At the r²SCAN level, Ti2Ni3Ge (P63/mmc) shows a density of 7.45 g/cm³, an energy above competing phases of 87 meV/atom, a cohesive energy of 5.05 eV/atom and a states at Fermi level of 0.88 per eV per atom.
According to r²SCAN, Pd₃Bi₂Te₂ (P-3m1, trigonal) has a density of 9.83 g/cm³, an energy above competing phases of 29 meV/atom, a cohesive energy of 3.38 eV/atom and a states at Fermi level of 0.45 per eV per atom.
According to r2SCAN+rVV10, Mo₃Se₂S₄ (P-62m, hexagonal) has a density of 5.08 g/cm³, an energy above competing phases of 26 meV/atom and a cohesive energy of 4.86 eV/atom.
At the r2SCAN+rVV10 level, Cs2S2O3·H2O (C2/m) shows a density of 3.72 g/cm³, an energy above competing phases of 25 meV/atom and a cohesive energy of 3.92 eV/atom.
According to r2SCAN+rVV10, MoO₃·2H₂O (P2₁, monoclinic) has a density of 3.19 g/cm³, an energy above competing phases of 12 meV/atom and a cohesive energy of 4.42 eV/atom. In the lab, H2MoO4(H2O)1 (P21/c) shows a density of 3.124 g/cm³ (given as specific gravity).
According to r²SCAN, ThIr2BeSi (I4mm) has a density of 13.15 g/cm³, an energy above competing phases of 5 meV/atom, a cohesive energy of 6.70 eV/atom and a states at Fermi level of 0.49 per eV per atom.
At the GGA-PBEsol level, Sc4Zr4Pt7Cu (P4/mmm) shows a density of 11.56 g/cm³ and a states at Fermi level of 0.73 per eV per atom.
At the GGA-PBEsol level, BaGaAl3 (I4mm) shows a density of 4.29 g/cm³ and a states at Fermi level of 0.27 per eV per atom.
At the r2SCAN+rVV10 level, lanthanum monobromide (LaBr) (P-6m2, hexagonal) shows a density of 6.27 g/cm³, a cohesive energy of 4.40 eV/atom and a states at Fermi level of 0.468 per eV per atom.
According to r²SCAN, PbSnS2 (R-3m) has a density of 6.31 g/cm³ and an energy above competing phases of 52 meV/atom. Measurements on PbSnS2 (teallite, Pnma) find a density of 6.501 g/cm³.
According to r2SCAN+rVV10, AsOBr (C2, monoclinic) has a density of 4.02 g/cm³, an energy above competing phases of 1 meV/atom and a cohesive energy of 3.40 eV/atom.
According to r2SCAN+rVV10, Ta2Se (P4/nmm) has a density of 12.94 g/cm³, an energy above competing phases of -15 meV/atom, a cohesive energy of 7.00 eV/atom and a states at Fermi level of 0.62 per eV per atom.